r2SCAN meta-GGA predicts that the (110) surface of Nb2TaCN2 (I4mm) (8.8 Å film) has a density of states N(E) averaged over approximately EF ± 0.2 eV of 0.383 states/eV per atom.
r2SCAN meta-GGA predicts that a neutral hafnium self-interstitial in FeB-type HfSi (supercell size: 32 atoms) has a maximum displacement of a host atom from its unrelaxed position of 2.353 angstrom.
DFT-LDA gives the (010) surface of K4NaCl5 (Immm) (6.2 Å film) (remark: doubtful: it includes the strain energy of another functional's geometry) a surface energy γ of 0.21 J m-2.
DFT-LDA predicts that a neutral gallium antisite on the phosphorus site (next to 4 Al) in ordered Ga₀.₂Al₀.₈P (#44) (supercell size: 30 atoms) (remark: doubtful: the moment doesn't fit the electron count, so bands are partly filled on this k-mesh) has a calculated widest band gap in the vicinity of the Fermi level of 0.507 eV and a calculated HOMO-LUMO gap of 0.000 eV.
HSE06 hybrid DFT gives a nanosheet of MoTe₂ an electron affinity χ of 3.67 eV.
DFT (PBEsol) predicts that a (112̄0)-oriented surface of AuCuSn₂ (#187) (10.6 Å thin film) (remark: doubtful) has a density of states N(E) averaged over approximately EF ± 0.2 eV of 0.407 states/eV per atom.
When TiO2 (rutile, P42/mnm) is measured, the formation enthalpy is -944 kJ/mol (298 K). SevenNet-0 (machine-learned potential) predicts that TiO₂(B) (#12) has a formation energy of -3.10 eV atom⁻¹.
DFT (PBEsol) gives a sheet of Sc4Se2Te3S (remark: doubtful) an ionization energy of 5.32 eV.
rev-vdW-DF2 predicts that a nanosheet of ordered WS₀.₂₅Se₁.₇₅ (#8) (layer count 1) has a conduction-band effective mass of 0.47 m0.
MACE-MPA-0 (machine-learned potential) predicts that a neutral vacancy on the tungsten sublattice (site 1 of 4) in ordered WSe₀.₂₅Te₁.₇₅ (#6) (24-atom simulation cell, with respect to the elemental phases) (remark: doubtful: it includes the strain energy of another functional's geometry) has an E_form of 1.31 eV.
DFT (PBEsol) gives a thin film exposing the (110) face of TaC (thickness t ≈ 8 Å) a work function of 4.21 eV.
PW91 gives ordered Sn₀.₅Ge₀.₅O₂ (#65) a calculated minimum direct band gap of 0.377 eV.